| formula | case | functional | remark | result |
|---|---|---|---|---|
| bare tungsten(110) | MoOF4 adsorbed on a full inhibitor layer of butanethiol (bound by BuSH → C4H9* + S* + ½ H2; 2.7 per nm²), less one molecule per cell,, 1.48 nm² cell | r2SCAN+rVV10 | not checked against measurements | molecular adsorption energy (negative if bound) -4.06 eV |
| C$_{2}$H$_{5}$(a) → C$_{2}$H$_{4}$(a) + H(a) on NiSi(111)-Ni/Si | - | harmonic transition-state theory on RPBE//rev-vdW-DF2 | - | log10 of the forward rate constant in s⁻¹ at 200 °C -4.1; log10 of the forward rate constant in s⁻¹ at 300 °C -1.3; log10 of the forward rate constant in s⁻¹ at 400 °C 0.7; common logarithm of the rate constant of the back reaction in s⁻¹ per site, at 300 °C and unit coverages -1.6 |
| P2(ads) → 2 P(ads) on mixed-terminated (Al/Co) CoAl(110) | - | r2SCAN+rVV10//rev-vdW-DF2 | the same calculation in rev-vdW-DF2 missed its lab check; the saddle has no imaginary mode on a rigid slab; the slab's lower magnetic state isn't used | E$_{TS}$ − E$_{IS}$, with the adsorbed reactant as initial state 0.27 eV |
| monoclinic ZrO$_{2}$($\bar{1}$11), hydroxylated (4.5 bridging OH per nm²) | reaction Hf(OtBu)4 → Hf(OtBu)3* + OtBu* (Hf(OtBu)4 = tetrakis(tert-butoxo)hafnium), 1.33 nm² cell | r2SCAN+rVV10 | not checked against measurements | reaction energy before product desorption, relative to the separated reactants -1.94 eV |
| zinc blende AlN with Zr on 6.25% of the cation sites and compensating vacancies on 2.08% of the cation sites | stress-free, one quasi-random Al44Zr3N48 cell | r²SCAN | not checked against measurements | energy relative to the wurtzite phase 61.7 meV per formula unit |
| gaseous AlF(OH)2 | name: fluorodihydroxoaluminium | binary-encounter-Bethe (BEB) theory on Hartree-Fock orbitals with an ωB97M-V threshold | not checked against measurements | σ$_{ion}$ (total, electron impact, 200 eV) 5.75 Å²; σ$_{ion}$ (total, electron impact, 500 eV) 3.65 Å²; σ$_{ion}$ (total, electron impact, 1000 eV) 2.28 Å² |
| gas-phase protolysis Ru(EtCp)2 + CH3OH → Ru(CH3O)(EtCp) + EtCpH | EtCpH: 1-ethylcyclopentadiene | r2SCAN-D4//ωB97X-D3(BJ) | the same calculation in ωB97M-V missed its lab check on transition metals' reaction enthalpies | molar reaction enthalpy Δ$_{r}$H at T = 298 K 234.5 kJ mol⁻¹ |
| interstitial H near the interface of Al2O3 on As-terminated In0.5Ga0.5As(001) | 5.0 Å into the amorphous Al2O3 from interface 1, the upper As-terminated (001) face of In0.5Ga0.5As against Al2O3, bonded to 1 O at charge +1, bonded to 2 Al at charge -1 | TASK | one site in one model; shallow levels aren't counted; its depth differs with its charge | stable charge from the valence band maximum to the conduction band minimum of In$_{0.5}$Ga$_{0.5}$As -1 e |
| bare molybdenum(110) | reaction MoOCl4 → MoOCl4* (between the inhibitors) at a full inhibitor layer of butanal (bound by butanal → C4H7O* + ½ H2; 5.9 per nm²), less one molecule per cell,, 1.54 nm² cell, gas at 10 Pa | transition-state theory on optB88-vdW//r2SCAN+rVV10 | not checked against measurements; from a constrained structure, not a true saddle; other bonds change too; the adsorbed precursor is ionized, so this holds only at about one per cell; the product can fall back, so it assumes a further step that takes 1 s; the top may be a constrained point on the way into the layer; with estimated vibrations | common logarithm of the net per-site reaction rate in s⁻¹ at 250 °C, competition from other reactions ignored -0.1; common logarithm of the net per-site reaction rate in s⁻¹ at 400 °C, competition from other reactions ignored -0.6; common logarithm of the net per-site reaction rate in s⁻¹ at 550 °C, competition from other reactions ignored -2.7 |
| solid Zn(C9H7N2)2 (C9H7N2 has SMILES c1ccc(-c2ccc[n-]2)nc1) | molecular crystal, space group P41212, 4 formula units per primitive cell | PBE0-D4//rev-vdW-DF2 | the same calculation in rev-vdW-DF2 missed its lab check on differences between like compounds | vibrationless sublimation energy Δ$_{sub}$E at 0 K 150.8 kJ mol⁻¹; estimated sublimation enthalpy ΔH$_{sub}$ at 298 K (static ΔE$_{sub}$ − 2RT) 145.9 kJ mol⁻¹; D4 London dispersion contribution to the sublimation energy (no vibrations) 136.5 kJ mol⁻¹ |
| wurtzite aluminum nitride | Au$_{Al}$ | HSE06 | - | Au–N nearest-neighbour bond length for charge -2 2.20 angstrom; Δr(Au) from the lattice site, q = -2 0.19 angstrom |
| shorted FeCAP made of (001)-oriented Pca21 HfO$_{2}$ and (100)-oriented, oxygen-terminated IrO$_{2}$ electrodes | 8 cation planes thick, rutile IrO2 strained to fit the film, abrupt single-domain model, polarization counted from cubic fluorite, at the interface that the polarization points away from | r2SCAN+rVV10 | not checked against measurements; the electrode is strained by up to 5.1%; the film became distorted at an interface; the film reconstructed here | d$_{int}$ (last cation plane of the film to first plane of the electrode) 1.72 angstrom; Δz$_{buckling}$ (first electrode layer) 0.42 angstrom; electrode Bader charge (half nearest the interface) -0.74 e/nm²; mean Bader charge on the outermost oxygen atoms of the film -1.08 e; height of the film's outermost O atom relative to its last cation plane 1.52 angstrom |